SrAuCd (No. 62), r2SCAN structure, axes b < a < c by LAK + Boltzmann transport with a constant mean free path (remark: the same calculation in r2SCAN missed its lab check) => low-field ordinary Hall constant at 295 K for a field applied along the a direction (positive if hole-like) 3.85 ×10⁻¹⁰ m³/C, ordinary Hall coefficient R0 at 295 K in a weak field parallel to b (negative for electron-like carriers) -4.37 ×10⁻¹⁰ m³/C, normal Hall coefficient at 295 K in a weak magnetic field parallel to c (negative for n-type conduction) 3.48 ×10⁻¹⁰ m³/C, ordinary Hall coefficient R0 in the weak-field limit at 295 K, averaged over directions (negative for electron-like carriers) 0.987 ×10⁻¹⁰ m³/C
BaAu2Sn2 (P4/nmm), r2SCAN structure by PBEsol + Boltzmann transport with a constant mean free path (remark: the same calculation in r2SCAN missed its lab check; so anisotropic that a polycrystal's value can lie far from the mean) => low-field ordinary Hall constant at 295 K for a field applied along the a direction (positive if hole-like) 4.44 ×10⁻¹⁰ m³/C, normal Hall coefficient at 295 K in a weak magnetic field parallel to c (negative for n-type conduction) -1.74 ×10⁻¹⁰ m³/C, ordinary Hall coefficient R0 in the weak-field limit at 295 K, averaged over directions (negative for electron-like carriers) 2.38 ×10⁻¹⁰ m³/C
Nb₂Se₃ (No. 11), r2SCAN structure, axes b < a < c by HSE06 + Boltzmann transport with a constant relaxation time (remark: the same calculation in r2SCAN missed its lab check on Hall coefficients for a constant mean free path; a component's sign depends on the scattering that is assumed; so anisotropic that a polycrystal's value can lie far from the mean) => ordinary Hall coefficient R0 in the weak-field limit at 295 K, averaged over directions (negative for electron-like carriers) 2.62 ×10⁻¹⁰ m³/C
Pt₅Ga₃ (No. 65), r2SCAN structure, axes c < a < b by PBEsol + Boltzmann transport with a constant relaxation time (remark: the same calculation in r2SCAN missed its lab check on Hall coefficients for a constant mean free path; the lattice has imaginary phonons at 295 K in one or more functionals; so anisotropic that a polycrystal's value can lie far from the mean) => low-field ordinary Hall constant at 295 K for a field applied along the a direction (positive if hole-like) -0.996 ×10⁻¹⁰ m³/C, ordinary Hall coefficient R0 at 295 K in a weak field parallel to b (negative for electron-like carriers) -1.99 ×10⁻¹⁰ m³/C, normal Hall coefficient at 295 K in a weak magnetic field parallel to c (negative for n-type conduction) -0.454 ×10⁻¹⁰ m³/C, ordinary Hall coefficient R0 in the weak-field limit at 295 K, averaged over directions (negative for electron-like carriers) -1.15 ×10⁻¹⁰ m³/C
boron carbide (B₁₃C₂), r2SCAN structure by PBEsol + Boltzmann transport with a constant relaxation time (remark: the same calculation in r2SCAN missed its lab check on Hall coefficients for a constant mean free path) => low-field ordinary Hall constant at 295 K for a field applied along the a direction (positive if hole-like) 0.592 ×10⁻¹⁰ m³/C, normal Hall coefficient at 295 K in a weak magnetic field parallel to c (negative for n-type conduction) -0.070 ×10⁻¹⁰ m³/C, ordinary Hall coefficient R0 in the weak-field limit at 295 K, averaged over directions (negative for electron-like carriers) 0.371 ×10⁻¹⁰ m³/C
BaTl₂ (No. 194), r2SCAN structure by PBEsol + Boltzmann transport with a constant mean free path (remark: the same calculation in r2SCAN missed its lab check; the mean Hall coefficient's sign depends on the scattering that is assumed) => low-field ordinary Hall constant at 295 K for a field applied along the a direction (positive if hole-like) -52.0 ×10⁻¹⁰ m³/C, normal Hall coefficient at 295 K in a weak magnetic field parallel to c (negative for n-type conduction) -11.3 ×10⁻¹⁰ m³/C, ordinary Hall coefficient R0 in the weak-field limit at 295 K, averaged over directions (negative for electron-like carriers) -38.4 ×10⁻¹⁰ m³/C
ScPdZn (No. 63), r2SCAN structure, axes a < c < b by r2SCAN + Boltzmann transport with a constant mean free path (remark: this method missed its lab check; the mean Hall coefficient's sign depends on the scattering that is assumed; the bands' parts of the mean Hall coefficient nearly cancel, so unequal scattering could change even its sign) => low-field ordinary Hall constant at 295 K for a field applied along the a direction (positive if hole-like) 0.210 ×10⁻¹⁰ m³/C, ordinary Hall coefficient R0 at 295 K in a weak field parallel to b (negative for electron-like carriers) 0.499 ×10⁻¹⁰ m³/C, normal Hall coefficient at 295 K in a weak magnetic field parallel to c (negative for n-type conduction) -0.040 ×10⁻¹⁰ m³/C, ordinary Hall coefficient R0 in the weak-field limit at 295 K, averaged over directions (negative for electron-like carriers) 0.223 ×10⁻¹⁰ m³/C
BaHg (No. 221), r2SCAN structure by r2SCAN + spin-orbit coupling + Boltzmann transport with a constant mean free path (remark: the same calculation in r2SCAN missed its lab check; the mean Hall coefficient's sign depends on the scattering that is assumed) => ordinary Hall effect (OHE) coefficient at 295 K (weak field, negative for electrons) 1.59 ×10⁻¹⁰ m³/C
ZrIrSn (P-62m), r2SCAN structure by PBEsol + Boltzmann transport with a constant relaxation time (remark: the same calculation in r2SCAN missed its lab check on Hall coefficients for a constant mean free path; so anisotropic that a polycrystal's value can lie far from the mean; numerically unsure, as it hardly conducts in one direction) => low-field ordinary Hall constant at 295 K for a field applied along the a direction (positive if hole-like) 11.3 ×10⁻¹⁰ m³/C, normal Hall coefficient at 295 K in a weak magnetic field parallel to c (negative for n-type conduction) 40.1 ×10⁻¹⁰ m³/C, ordinary Hall coefficient R0 in the weak-field limit at 295 K, averaged over directions (negative for electron-like carriers) 20.9 ×10⁻¹⁰ m³/C
NbPdSi (No. 62), r2SCAN structure, axes b < a < c by r2SCAN + Boltzmann transport with a constant mean free path (remark: this method missed its lab check; the bands' parts of the mean Hall coefficient nearly cancel, so unequal scattering could change even its sign) => low-field ordinary Hall constant at 295 K for a field applied along the a direction (positive if hole-like) -2.44 ×10⁻¹⁰ m³/C, ordinary Hall coefficient R0 at 295 K in a weak field parallel to b (negative for electron-like carriers) -3.87 ×10⁻¹⁰ m³/C, normal Hall coefficient at 295 K in a weak magnetic field parallel to c (negative for n-type conduction) -2.39 ×10⁻¹⁰ m³/C, ordinary Hall coefficient R0 in the weak-field limit at 295 K, averaged over directions (negative for electron-like carriers) -2.90 ×10⁻¹⁰ m³/C
rutile NbO₂ (No. 136), r2SCAN structure by HSE06 + Boltzmann transport with a constant mean free path (remark: the same calculation in r2SCAN missed its lab check; the lattice has imaginary phonons at 295 K in one or more functionals; so anisotropic that a polycrystal's value can lie far from the mean) => low-field ordinary Hall constant at 295 K for a field applied along the a direction (positive if hole-like) -2.80 ×10⁻¹⁰ m³/C, normal Hall coefficient at 295 K in a weak magnetic field parallel to c (negative for n-type conduction) -16.5 ×10⁻¹⁰ m³/C, ordinary Hall coefficient R0 in the weak-field limit at 295 K, averaged over directions (negative for electron-like carriers) -7.36 ×10⁻¹⁰ m³/C
Zr₅Sn₃P (No. 193), r2SCAN structure by LAK + Boltzmann transport with a constant relaxation time (remark: the same calculation in r2SCAN missed its lab check on Hall coefficients for a constant mean free path; a component's sign depends on the scattering that is assumed) => low-field ordinary Hall constant at 295 K for a field applied along the a direction (positive if hole-like) 6.16 ×10⁻¹⁰ m³/C, normal Hall coefficient at 295 K in a weak magnetic field parallel to c (negative for n-type conduction) -3.01 ×10⁻¹⁰ m³/C, ordinary Hall coefficient R0 in the weak-field limit at 295 K, averaged over directions (negative for electron-like carriers) 3.10 ×10⁻¹⁰ m³/C
ScRe₂O₆ (No. 14), r2SCAN structure, axes b < c < a by LAK + Boltzmann transport with a constant relaxation time (remark: the same calculation in r2SCAN missed its lab check on Hall coefficients for a constant mean free path; so anisotropic that a polycrystal's value can lie far from the mean) => ordinary Hall coefficient R0 in the weak-field limit at 295 K, averaged over directions (negative for electron-like carriers) -6.22 ×10⁻¹⁰ m³/C
HfPdSi (Pnma), r2SCAN structure, axes b < a < c by LAK + Boltzmann transport with a constant mean free path (remark: the same calculation in r2SCAN missed its lab check; its Fermi surface is small, so slight doping could change this greatly; the mean Hall coefficient's sign depends on the scattering that is assumed) => low-field ordinary Hall constant at 295 K for a field applied along the a direction (positive if hole-like) -50.5 ×10⁻¹⁰ m³/C, ordinary Hall coefficient R0 at 295 K in a weak field parallel to b (negative for electron-like carriers) 97.3 ×10⁻¹⁰ m³/C, normal Hall coefficient at 295 K in a weak magnetic field parallel to c (negative for n-type conduction) 52.7 ×10⁻¹⁰ m³/C, ordinary Hall coefficient R0 in the weak-field limit at 295 K, averaged over directions (negative for electron-like carriers) 33.2 ×10⁻¹⁰ m³/C
Nb₄CuSi (No. 124), r2SCAN structure by HSE06 + Boltzmann transport with a constant relaxation time (remark: the same calculation in r2SCAN missed its lab check on Hall coefficients for a constant mean free path; the mean Hall coefficient's sign depends on the scattering that is assumed; so anisotropic that a polycrystal's value can lie far from the mean) => low-field ordinary Hall constant at 295 K for a field applied along the a direction (positive if hole-like) -2.98 ×10⁻¹⁰ m³/C, normal Hall coefficient at 295 K in a weak magnetic field parallel to c (negative for n-type conduction) 1.00 ×10⁻¹⁰ m³/C, ordinary Hall coefficient R0 in the weak-field limit at 295 K, averaged over directions (negative for electron-like carriers) -1.65 ×10⁻¹⁰ m³/C
CsCl-type MgPd (No. 221), r2SCAN structure by r2SCAN + Boltzmann transport with a constant relaxation time (remark: this method missed its lab check on Hall coefficients for a constant mean free path; the lattice has imaginary phonons at 295 K in one or more functionals) => ordinary Hall effect (OHE) coefficient at 295 K (weak field, negative for electrons) -0.159 ×10⁻¹⁰ m³/C
NiSbSe (P213), r2SCAN structure by PBEsol + Boltzmann transport with a constant mean free path (remark: the same calculation in r2SCAN missed its lab check; the mean Hall coefficient's sign depends on the scattering that is assumed) => ordinary Hall effect (OHE) coefficient at 295 K (weak field, negative for electrons) 3.15 ×10⁻¹⁰ m³/C
RhAs (Pnma), r2SCAN structure, axes b < a < c by r2SCAN + spin-orbit coupling + Boltzmann transport with a constant mean free path (remark: the same calculation in r2SCAN missed its lab check; the mean Hall coefficient's sign depends on the scattering that is assumed) => low-field ordinary Hall constant at 295 K for a field applied along the a direction (positive if hole-like) 0.336 ×10⁻¹⁰ m³/C, ordinary Hall coefficient R0 at 295 K in a weak field parallel to b (negative for electron-like carriers) -2.32 ×10⁻¹⁰ m³/C, normal Hall coefficient at 295 K in a weak magnetic field parallel to c (negative for n-type conduction) -3.13 ×10⁻¹⁰ m³/C, ordinary Hall coefficient R0 in the weak-field limit at 295 K, averaged over directions (negative for electron-like carriers) -1.70 ×10⁻¹⁰ m³/C
CrB-type ZrAl (Cmcm), r2SCAN structure, axes a < c < b by HSE06 + Boltzmann transport with a constant relaxation time (remark: the same calculation in r2SCAN missed its lab check on Hall coefficients for a constant mean free path; so anisotropic that a polycrystal's value can lie far from the mean) => low-field ordinary Hall constant at 295 K for a field applied along the a direction (positive if hole-like) 11.9 ×10⁻¹⁰ m³/C, ordinary Hall coefficient R0 at 295 K in a weak field parallel to b (negative for electron-like carriers) 0.465 ×10⁻¹⁰ m³/C, normal Hall coefficient at 295 K in a weak magnetic field parallel to c (negative for n-type conduction) 0.765 ×10⁻¹⁰ m³/C, ordinary Hall coefficient R0 in the weak-field limit at 295 K, averaged over directions (negative for electron-like carriers) 4.38 ×10⁻¹⁰ m³/C
hexagonal close-packed Zn, r2SCAN structure by r2SCAN + Boltzmann transport with a constant relaxation time (remark: this method missed its lab check on Hall coefficients for a constant mean free path; a component's sign depends on the scattering that is assumed) => low-field ordinary Hall constant at 295 K for a field applied along the a direction (positive if hole-like) -0.534 ×10⁻¹⁰ m³/C, normal Hall coefficient at 295 K in a weak magnetic field parallel to c (negative for n-type conduction) 2.07 ×10⁻¹⁰ m³/C, ordinary Hall coefficient R0 in the weak-field limit at 295 K, averaged over directions (negative for electron-like carriers) 0.334 ×10⁻¹⁰ m³/C
YAgPb (P-62m), r2SCAN structure by HSE06 + Boltzmann transport with a constant mean free path (remark: the same calculation in r2SCAN missed its lab check; so anisotropic that a polycrystal's value can lie far from the mean) => low-field ordinary Hall constant at 295 K for a field applied along the a direction (positive if hole-like) -66.0 ×10⁻¹⁰ m³/C, normal Hall coefficient at 295 K in a weak magnetic field parallel to c (negative for n-type conduction) 136 ×10⁻¹⁰ m³/C, ordinary Hall coefficient R0 in the weak-field limit at 295 K, averaged over directions (negative for electron-like carriers) 1.26 ×10⁻¹⁰ m³/C
1T-TiSe2 (P-3m1), r2SCAN structure by PBEsol + Boltzmann transport with a constant mean free path (remark: the same calculation in r2SCAN missed its lab check; without dispersion, so weakly bound layers or chains may lie too far apart; it has a gap, or nearly one, in some functional, so may be no metal; the lattice has imaginary phonons at 295 K in one or more functionals; the mean Hall coefficient's sign depends on the scattering that is assumed; so anisotropic that a polycrystal's value can lie far from the mean) => low-field ordinary Hall constant at 295 K for a field applied along the a direction (positive if hole-like) -58.3 ×10⁻¹⁰ m³/C, normal Hall coefficient at 295 K in a weak magnetic field parallel to c (negative for n-type conduction) 10.8 ×10⁻¹⁰ m³/C, ordinary Hall coefficient R0 in the weak-field limit at 295 K, averaged over directions (negative for electron-like carriers) -35.3 ×10⁻¹⁰ m³/C
Li₂AgPb (No. 216), r2SCAN structure by LAK + Boltzmann transport with a constant mean free path (remark: the same calculation in r2SCAN missed its lab check) => ordinary Hall effect (OHE) coefficient at 295 K (weak field, negative for electrons) 2.39 ×10⁻¹⁰ m³/C
BaOs₂P₂ (No. 139), r2SCAN structure by r2SCAN + Boltzmann transport with a constant relaxation time (remark: this method missed its lab check on Hall coefficients for a constant mean free path; so anisotropic that a polycrystal's value can lie far from the mean) => low-field ordinary Hall constant at 295 K for a field applied along the a direction (positive if hole-like) 2.75 ×10⁻¹⁰ m³/C, normal Hall coefficient at 295 K in a weak magnetic field parallel to c (negative for n-type conduction) -5.54 ×10⁻¹⁰ m³/C, ordinary Hall coefficient R0 in the weak-field limit at 295 K, averaged over directions (negative for electron-like carriers) -0.009 ×10⁻¹⁰ m³/C
RhGe₄ (No. 152), r2SCAN structure by HSE06 + Boltzmann transport with a constant mean free path (remark: the same calculation in r2SCAN missed its lab check; so anisotropic that a polycrystal's value can lie far from the mean) => low-field ordinary Hall constant at 295 K for a field applied along the a direction (positive if hole-like) 7.26 ×10⁻¹⁰ m³/C, normal Hall coefficient at 295 K in a weak magnetic field parallel to c (negative for n-type conduction) 23.9 ×10⁻¹⁰ m³/C, ordinary Hall coefficient R0 in the weak-field limit at 295 K, averaged over directions (negative for electron-like carriers) 12.8 ×10⁻¹⁰ m³/C
La₃In₄Ge (No. 140), r2SCAN structure by r2SCAN + spin-orbit coupling + Boltzmann transport with a constant relaxation time (remark: the same calculation in r2SCAN missed its lab check on Hall coefficients for a constant mean free path; the mean Hall coefficient's sign depends on the scattering that is assumed) => low-field ordinary Hall constant at 295 K for a field applied along the a direction (positive if hole-like) -8.04 ×10⁻¹⁰ m³/C, normal Hall coefficient at 295 K in a weak magnetic field parallel to c (negative for n-type conduction) 10.9 ×10⁻¹⁰ m³/C, ordinary Hall coefficient R0 in the weak-field limit at 295 K, averaged over directions (negative for electron-like carriers) -1.74 ×10⁻¹⁰ m³/C
LaIr₅ (No. 191), r2SCAN structure by r2SCAN + Boltzmann transport with a constant relaxation time (remark: this method missed its lab check on Hall coefficients for a constant mean free path) => low-field ordinary Hall constant at 295 K for a field applied along the a direction (positive if hole-like) 2.04 ×10⁻¹⁰ m³/C, normal Hall coefficient at 295 K in a weak magnetic field parallel to c (negative for n-type conduction) 3.23 ×10⁻¹⁰ m³/C, ordinary Hall coefficient R0 in the weak-field limit at 295 K, averaged over directions (negative for electron-like carriers) 2.44 ×10⁻¹⁰ m³/C
Y₃PbC (No. 221), r2SCAN structure by r2SCAN + spin-orbit coupling + Boltzmann transport with a constant mean free path (remark: the same calculation in r2SCAN missed its lab check) => ordinary Hall effect (OHE) coefficient at 295 K (weak field, negative for electrons) -6.62 ×10⁻¹⁰ m³/C
Lu₃TlC (No. 221), r2SCAN structure by LAK + Boltzmann transport with a constant relaxation time (remark: the same calculation in r2SCAN missed its lab check on Hall coefficients for a constant mean free path; its Fermi surface is small, so slight doping could change this greatly) => ordinary Hall effect (OHE) coefficient at 295 K (weak field, negative for electrons) -104 ×10⁻¹⁰ m³/C
Sr₃Sn₅ (No. 63), r2SCAN structure, axes b < a < c by LAK + Boltzmann transport with a constant mean free path (remark: the same calculation in r2SCAN missed its lab check) => low-field ordinary Hall constant at 295 K for a field applied along the a direction (positive if hole-like) 3.25 ×10⁻¹⁰ m³/C, ordinary Hall coefficient R0 at 295 K in a weak field parallel to b (negative for electron-like carriers) 1.50 ×10⁻¹⁰ m³/C, normal Hall coefficient at 295 K in a weak magnetic field parallel to c (negative for n-type conduction) 0.172 ×10⁻¹⁰ m³/C, ordinary Hall coefficient R0 in the weak-field limit at 295 K, averaged over directions (negative for electron-like carriers) 1.64 ×10⁻¹⁰ m³/C
Heusler Ni₂ZrGa (No. 225), r2SCAN structure by HSE06 + Boltzmann transport with a constant relaxation time (remark: the same calculation in r2SCAN missed its lab check on Hall coefficients for a constant mean free path; the lattice has imaginary phonons at 295 K in one or more functionals; the mean Hall coefficient's sign depends on the scattering that is assumed) => ordinary Hall effect (OHE) coefficient at 295 K (weak field, negative for electrons) 0.706 ×10⁻¹⁰ m³/C
NaSn₂As₂ (No. 166), r2SCAN structure by LAK + Boltzmann transport with a constant relaxation time (remark: the same calculation in r2SCAN missed its lab check on Hall coefficients for a constant mean free path; without dispersion, so weakly bound layers or chains may lie too far apart; the mean Hall coefficient's sign depends on the scattering that is assumed; so anisotropic that a polycrystal's value can lie far from the mean) => low-field ordinary Hall constant at 295 K for a field applied along the a direction (positive if hole-like) -9.41 ×10⁻¹⁰ m³/C, normal Hall coefficient at 295 K in a weak magnetic field parallel to c (negative for n-type conduction) -4.09 ×10⁻¹⁰ m³/C, ordinary Hall coefficient R0 in the weak-field limit at 295 K, averaged over directions (negative for electron-like carriers) -7.63 ×10⁻¹⁰ m³/C